At the r²SCAN level, BaNi2Ge2O7 [#139] (remark: not the ground state; without LO-TO splitting) shows a maximum zone-center phonon frequency (no LO-TO splitting) of 691 cm⁻¹.